HfTa3N6 (110) (Ia-3, #206) / r²SCAN / γ_surf 1.5 J m-2
TiNbB3 (Cmcm), (131) surface / r²SCAN / γ_surf 3.1 J m-2
Hg2SiS4 (001) (I-4, #82) / r2SCAN+rVV10 / γ_surf 0.4 J m-2
Be15RuO16 (Cm), (001) surface / r²SCAN / γ_surf 1.1 J m-2
Cd3Te2Se (010) (Cc, #9) / r2SCAN+rVV10 / γ_surf 0.4 J m-2
Rh3Te2 (021) (Cmcm, #63) / r2SCAN+rVV10 / γ_surf 1.2 J m-2
Pt3Sn2 (001) (Pnma, #62) / r²SCAN / γ_surf 0.9 J m-2
BiNiSe (P213), (100) surface, no spin / RPBE / γ_surf 0.3 J m-2
TaWB (130) (Cmcm, #63) / r²SCAN / γ_surf 4.0 J m-2
Hf4TaN4 (I4/m), (001) surface / PBEsol / γ_surf 1.9 J m-2
CrGe2 (11-23) (P6222, #180) / r²SCAN (remark: perhaps lowered by a distortion) / γ_surf 0.8 J m-2
VMoC (01-11) (P3m1, #156) / r²SCAN / γ_surf 2.4 J m-2
YAg2In (Fm-3m), (331) surface / r²SCAN / γ_surf 1.2 J m-2
KLaS4 (111) (P4/nbm, #125) / r2SCAN+rVV10 / γ_surf 0.5 J m-2
HoMgNi (11-21) (P-62m, #189), spin-restricted / r²SCAN / γ_surf 1.2 J m-2
Y2Ga3Al3(BO3)8 (01-1) (P1, #1) / r²SCAN / γ_surf 1.0 J m-2
LiCdInSe3 (101) (P21, #4) / r2SCAN+rVV10 / γ_surf 0.4 J m-2
K2ThTe3 (10-1) (C2/m, #12) / r²SCAN / γ_surf 0.3 J m-2
tin(IV) hydride (10-3) (C2/c, #15) / r2SCAN+rVV10 / γ_surf 0.1 J m-2
praseodymium indate (001) (Pnma, #62) / r²SCAN / γ_surf 1.3 J m-2
Y2RhZn (10-1) (P21/m, #11) / r²SCAN / γ_surf 1.1 J m-2
FeRhO4 (010) (Cmmm, #65) / r²SCAN / γ_surf 0.7 J m-2
layered perovskite Li2SrTa2O7 (101) (I4/mmm, #139) / r²SCAN / γ_surf 1.2 J m-2
NbRuB (301) (Pmma, #51) / r²SCAN / γ_surf 3.1 J m-2